DFT results

SevenNet-0 (machine-learned potential) run on Li4CaCdGe2 (R-3m, rhombohedral) finished: lowest ω_opt(Γ) (< 0 if imaginary) = -41.57 1/cm
PET-OMAD-S (machine-learned potential) run on Ga3Al2BN6 (P3m1) finished: lowest ω_opt(Γ) (< 0 if imaginary) = 79.69 1/cm
Buckingham (force field) run on alpha-PbO2-type TiO2 finished: lowest ω_opt(Γ) (< 0 if imaginary) = 222.8 1/cm
DFT-PBEsol run on BiInBr6, sheet finished: lowest ω_opt(Γ) (< 0 if imaginary) = 28.58 1/cm
DFT-PBE run on CdZnSe2 (R3m, rhombohedral) finished: lowest ω_opt(Γ) (< 0 if imaginary) = 41.31 1/cm
DFT-PBE run on GaAlAsSb (Pmm2, orthorhombic), -2% biaxial strain parallel to (001) finished: lowest ω_opt(Γ) (< 0 if imaginary) = 63.76 1/cm
DFT-PBEsol run on RbLaS2 (R-3m, rhombohedral) finished: lowest ω_opt(Γ) (< 0 if imaginary) = 69.01 1/cm, ⟨ε∞⟩ = 4.826, polarization-averaged long-wavelength refractive index = 2.197, signed birefringence (nε − nω) = -0.273
DFT-PBEsol run on delta′-LiAl3, -0.75% axial strain in the [111] direction finished: lowest ω_opt(Γ) (< 0 if imaginary) = 214.1 1/cm
DFT (LDA) run on MgCdF4 (Cmmm, orthorhombic), +3% biaxial strain parallel to (010) finished: lowest ω_opt(Γ) (< 0 if imaginary) = 60.78 1/cm
PET-MAD-S 1.6+D3(BJ) (machine-learned potential) run on W3MoS6Se2 (Imm2, orthorhombic) finished: lowest ω_opt(Γ) (< 0 if imaginary) = 15.35 1/cm
GFN1-xTB (tight binding) run on Co2PtNiSi4 (Pm) (remark: doubtful: it relaxed to a cell whose proportions differ from the given one's by over 8%) finished: lowest ω_opt(Γ) (< 0 if imaginary) = 89.27 1/cm
DFT-PBE run on Pb3SnTi2O9 (P4/mmm, tetragonal) finished: lowest ω_opt(Γ) (< 0 if imaginary) = -210.2 1/cm